fcc Al(111) with a F coverage of 8.1 atoms/nm², randomly deposited and annealed, configurational average (2 samples), supercell area A = 111 Å² | r2SCAN | mean interatomic distance of bonded Al–F pairs linking added atoms and substrate 1.79 Å
CsCl-type IrAl(110) + 7.9 F/nm² (random deposition, annealed), configurational average (2 samples), supercell area A = 101 Å² | r2SCAN | mean interatomic distance of bonded Al–F pairs linking added atoms and substrate 1.83 Å | mean interatomic distance of bonded Ir–F pairs linking added atoms and substrate 2.33 Å
CsCl-type RuAl(110) with 8.0 F atoms per nm², deposited at random and annealed, mean of 2 samples, 101 Å² surface cell | r2SCAN | mean interatomic distance of bonded Al–F pairs linking added atoms and substrate 1.75 Å | mean interatomic distance of bonded Ru–F pairs linking added atoms and substrate 2.29 Å
D019 Al3Y(0001) with one adsorbed F atom per cell, slab cell with in-plane area A = 137 Å^2 | r2SCAN | mean interatomic distance of bonded Al–F pairs linking added atoms and substrate 1.80 Å | mean interatomic distance of bonded Y–F pairs linking added atoms and substrate 2.26 Å